Q: What does r²SCAN+rVV10 give for a top Hf atom (originally bonded to already come out onto the surface, 6.3 Å from its site, and has 6 F) carrying 1 NH3 on fluorinated m-HfO2(-111), F areal density 18.3 × 10¹⁴ cm⁻² (on a reconstructed surface, cell area 1.31 nm²) (remark: the surface has many rebuilt forms, and lower ones may exist; the surface is metastable, as it has a lower form)?
A: The Bader charge of the Hf atom is 2.84 e, the total Bader charge of the ligands is 0.16 e, the outward displacement of the Hf atom is -0.58 Å, the length of the Hf atom's shortest bond to the surface is 2.11 Å and the number of the Hf atom's remaining bonds to the surface is 4.

Q: What does r²SCAN+rVV10 give for a top Hf atom (originally bonded to 4 O and 3 Cl) carrying 2 Br (the surface has 2 Cl fewer) on chlorinated monoclinic HfO2(-111), with 9.2 Cl per nm² (1.31 nm² cell) (remark: includes the strain of a crowded layer)?
A: The Bader charge of the Hf atom is 2.44 e, the total Bader charge of the ligands is -1.17 e, the outward displacement of the Hf atom is 2.63 Å, the length of the Hf atom's shortest bond to the surface is 2.07 Å and the number of the Hf atom's remaining bonds to the surface is 3.

Q: What does r2SCAN give for Hf on Cd's site in zinc-blende CdS (space group F-43m)?
A: The Bader charge of the Hf atom (defect charge +2) is 2.20 e.

Task: estimate the r²SCAN+rVV10 result for a top Hf atom (originally bonded to 6 F) carrying 3 I (the surface has 3 F fewer) on (100) facet of HfF4 (surface unit cell of 1.52 nm²).
Answer: Bader charge of the Hf atom 2.55 e, total Bader charge of the ligands -1.52 e, outward displacement of the Hf atom 0.13 Å, length of the Hf atom's shortest bond to the surface 2.06 Å and number of the Hf atom's remaining bonds to the surface 4

Q: What does r2SCAN give for Hf on Zr's site in monoclinic ZrO2 (space group P21/c) (remark: this charge state isn't settled)?
A: The Bader charge of the Hf atom (defect charge +2) is 2.71 e.

Q: What does r²SCAN+rVV10 give for a top Hf atom (originally bonded to 6 F) carrying 1 CO on a-HfF4 (surface unit cell of 1.39 nm²) (remark: one site of one small amorphous model)?
A: The Bader charge of the Hf atom is 2.87 e, the total Bader charge of the ligands is 0.07 e, the outward displacement of the Hf atom is -0.08 Å, the length of the Hf atom's shortest bond to the surface is 2.06 Å and the number of the Hf atom's remaining bonds to the surface is 4.

Task: estimate the r2SCAN result for hafnium substituting for zinc in GaInZnO4 (space group R3m, No. 160).
Answer: Bader charge of the Hf atom (defect charge +2) 2.62 e

Q: What does r2SCAN give for Hf on Dy's site in Dy2O3 (space group Ia-3) (on the 8a site with 6 O neighbours at a mean 2.28 Å)?
A: The Bader charge of the Hf atom (defect charge +1) is 2.70 e and the Bader charge of the Hf atom (defect charge -1) is 2.02 e.

Q: What does r2SCAN give for hafnium substituting for carbon in 4H-SiC (space group P63mc, No. 186) (2b site, CN = 4 (Si), d_avg = 1.88 Å)?
A: The Bader charge of the Hf atom (defect charge +3) is 1.44 e, the Bader charge of the Hf atom (defect charge +2) is 1.38 e, the Bader charge of the Hf atom (defect charge +1) is 1.17 e, the Bader charge of the Hf atom (defect charge 0) is 0.98 e and the Bader charge of the Hf atom (defect charge -1) is 1.17 e.

Task: estimate the r2SCAN result for Hf on Nb's site in B-Nb2O5 (space group C2/c) (remark: this charge state isn't settled).
Answer: Bader charge of the Hf atom (defect charge +1) 2.71 e

Task: estimate the r2SCAN result for hafnium substituting for titanium in anatase (TiO2) (remark: this charge state isn't settled).
Answer: Bader charge of the Hf atom (defect charge +2) 2.72 e

Q: What does r²SCAN+rVV10 give for a top Hf atom (originally bonded to 6 F) carrying 2 CH3 (the surface has 2 F fewer) on amorphous HfOF2 (1.39 nm² cell) (remark: one site of one small amorphous model)?
A: The Bader charge of the Hf atom is 2.66 e, the total Bader charge of the ligands is -1.05 e, the outward displacement of the Hf atom is -0.16 Å, the length of the Hf atom's shortest bond to the surface is 2.02 Å and the number of the Hf atom's remaining bonds to the surface is 5.

Q: What does r2SCAN give for Hf on Al's site in wurtzite AlN (space group P63mc)?
A: The Bader charge of the Hf atom (defect charge +1) is 2.34 e.

Q: What does r2SCAN give for hafnium substituting for calcium in CaF2 (space group Fm-3m, No. 225)?
A: The Bader charge of the Hf atom (defect charge +2) is 2.97 e, the Bader charge of the Hf atom (defect charge +1) is 2.37 e, the Bader charge of the Hf atom (defect charge 0) is 1.78 e, the Bader charge of the Hf atom (defect charge -1) is 1.23 e and the Bader charge of the Hf atom (defect charge -2) is 0.64 e.

Q: What does r2SCAN give for Hf on Al's site in MgAl2O4 spinel (space group Fd-3m)?
A: The Bader charge of the Hf atom (defect charge +1) is 2.68 e.

Task: estimate the r²SCAN+rVV10 result for hafnium substituting for arsenic in monoclinic As2Te3 (4i Wyckoff site, 6 Te neighbours, mean distance 2.87 Å).
Answer: Bader charge of the Hf atom (defect charge +1) 1.80 e